We ran PBEsol on the TiHfCN (11-20) surface [R3m] (4.7 Å thick layer) (remark: doubtful: it includes the strain energy of another functional's geometry) and found that its specific surface energy is 3.63 J m⁻².

We ran r²SCAN on ordered Sc0.6Al0.4N [I4/mmm] and found that its electron band mass is 0.26 m_e.

We ran HSE06@PBE on the Li2LuCl5 (100) surface [I4/m] (12.1 Å thick layer) and found that its CBM depth below vacuum is 3.29 eV.

We ran LDA on S incorporated on the N sublattice (site 3 of 8) in ordered Ge0.5Si2.5N4 [Pm] (1 out of 16) and found that its net spin magnetic moment per cell is 1 μ_B and its maximum site-projected spin moment is 0.339 μ_B.

We ran SevenNet-0+D3(BJ) (machine-learned potential) on Fe substituting for Mo (site 1 of 4) in Mo4S5Se3 [P3m1] (1 in 12) and found that its energy of substitution is 2.12 eV.

We ran PBEsol on ordered Cs2Sn0.5Ge0.5I5.5Cl0.5 [Cm] and found that its formation energy is -1.11 eV atom⁻¹.

When MoSeTe [P63mc] is calculated with PET-OMAD-S+D3(BJ) (machine-learned potential), the K_0 is 83 GPa.

When Au2As2P [C2/m] is calculated with PET-OMat-S (machine-learned potential), the mean atomic volume is 22.1 Å^3/atom.

When the (110) surface of TaVRu2 [P4/mmm] (4.1 Å film) is calculated with PBEsol, the specific surface energy is 2.84 J m⁻².

We ran vdW-DF-cx on the B2 HfRu (110) surface (6.8 Å thick layer) and found that its near-Fermi-level density of states (DOS, window half-width ≈ 0.2 eV) is 0.639 states/eV per atom.

When the anti-CdI2-type Ta2C (10-10) surface (8.0 Å thick layer) is calculated with PBEsol, the specific surface energy is 3.92 J m⁻².

When In6AlBN2P6 [Imm2] is calculated with PBE (remark: doubtful), the polycrystalline shear modulus in the Voigt-Reuss-Hill approximation is 40.37 GPa, the Hill-averaged Young's modulus is 103.5 GPa, the Poisson's ratio (Voigt–Reuss–Hill average) is 0.282, the Vickers hardness H_V from an empirical formula is 6.095 GPa, the longitudinal wave velocity of the polycrystalline aggregate is 5.329 km/s and the transverse elastic wave velocity in the polycrystal is 2.937 km/s.